Computed values

Q: What does rev-vdW-DF2 give for a 2D form of ordered MoSSe$_{0.5}$Te$_{0.5}$ (space group Cm) (2 layers) (remark: doubtful)?
A: The E$_{vac}$ − E$_{VBM}$ is 5.79 eV.

Task: estimate the WC result for the (100) surface of AlSiP3 (space group Pnma) (8.8 Å film) (remark: doubtful: the cells may differ in a second way, such as a distortion that only some of them made, so their differences needn't come from the stated change).
Answer: E$_{vac}$ − E$_{VBM}$ 4.73 eV

Task: estimate the optPBE-vdW result for a $\mathrm{Sb_{S}}$ center (site 1 of 2) in a sheet of TiS$_2$I$_2$ (1 in 12) (remark: doubtful).
Answer: E$_{vac}$ − E$_{VBM}$ 5.43 eV

Q: What does LDA give for a 2D form of SiC (carborundum) (space group R3m) (3 layers) (remark: doubtful)?
A: The E$_{vac}$ − E$_{VBM}$ is 4.52 eV.
As measured, SiC (cubic, F-43m) has an ionisation energy of 7 eV (photoemission threshold).

Task: estimate the PBEsol result for the (11$\bar{2}$0) CaZnSbH surface (space group R$\bar{3}$m) (10.8 Å film).
Answer: E$_{vac}$ − E$_{VBM}$ 4.21 eV

Task: estimate the AM05 result for the (100) surface of Rb2PdH4 (space group I4/mmm) (12.0 Å film).
Answer: E$_{vac}$ − E$_{VBM}$ 4.21 eV

Task: estimate the HSE06 result for a free-standing 2D crystal of Li₂IrCl₆ (lithium iridium chloride) (space group R-3, #148) (2 layers).
Answer: E$_{vac}$ − E$_{VBM}$ 7.91 eV

Task: estimate the mBEEF result for the (11-20) surface of CaCuAs (space group P-6m2) (8.1 Å film).
Answer: E$_{vac}$ − E$_{VBM}$ 3.73 eV